We ran HSE06+D3(BJ) on SnZrBr6 (C2/m, monoclinic) and found that its calculated largest energy gap near the Fermi level is 2.533 eV and its calculated HOMO-LUMO gap is 2.533 eV.
When an Al substitutional on Ni (site 3 of 3) in NbNi7 (P-6m2, hexagonal) (substituted fraction x = 1/21) is calculated with HSE06, the ΔE_sub is -1.60 eV.
When Mn3FeC4 (Pmm2, orthorhombic) is calculated with PBEsol, the Hill-averaged Poisson ratio is 0.371, the speed of sound (longitudinal, polycrystalline) is 7.896 km/s, the transverse wave speed cT in a polycrystalline solid is 3.574 km/s and the Debye temperature derived from elastic moduli is 574.9 K.
We ran PBEsol on WPd4 (I4/m) and found that its incompressibility is 245 GPa.
When a (110) slab of Bi3SbS6 (Cmc21, orthorhombic) (8.5 Å slab) is calculated with r2SCAN+D3(BJ) (remark: doubtful: it includes the strain energy of another functional's geometry), the surface energy σ is 0.30 J m⁻².
When a neutral F vacancy (site 1 of 3) in Rb3RhF6 (P-1, triclinic) (cell size N_atoms = 30) is calculated with PBEsol+DMFT, the long-time d-shell moment in the paramagnet (maximum over sites) is 0.925 μ_B and the maximum short-time (τ = 0) d-shell moment is 1.099 μ_B.
We ran HSE06 on the (100) surface of ScGeTe (P4/nmm) (17.2 Å film) (remark: doubtful: it includes the strain energy of another functional's geometry) and found that its surface energy σ is 0.96 J m⁻².
When a two-dimensional structure of HfPt3S8 (C2/m, monoclinic) (1 monolayer) is calculated with rVV10, the cleavage energy is 0.40 J m⁻².
When a (010) slab of PdNiSn (P21/m, monoclinic) (9.4 Å slab) is calculated with PET-OMat-S (machine-learned potential), the surface energy σ is 1.28 J m⁻².
We ran r2SCAN on a (001) slab of antiferroelectric sodium cyanide (14.6 Å slab) and found that its E_vac − E_VBM is 7.44 eV.
When a (110) slab of L21 ScNi2Al (8.5 Å slab) is calculated with r2SCAN+rVV10, the work function Φ is 3.99 eV.
When ScRh4In3 (C2/m, monoclinic) is calculated with r2SCAN, the average volume per atom is 16.4 Å3/atom.
We ran HSE06 on a (001) slab of KTcO3 (P21/m, monoclinic) (19.6 Å slab) and found that its conduction band minimum below the vacuum level is 2.15 eV.
We ran rVV10 on a neutral Mo vacancy in Ti2WMoTe8 (P-6m2) (48-atom cell) and found that its density of states within about 0.4 eV of the Fermi energy is 0.598 states/eV per atom.
When anti-CdI2-type dititanium monoxide is calculated with r2SCAN, the average volume per atom is 12.2 Å3/atom.
When a (100) slab of TaFe2Pt (I-4m2, tetragonal) (7.4 Å slab) is calculated with HSEsol, the net magnetic moment μ is 1.28 μ_B/atom.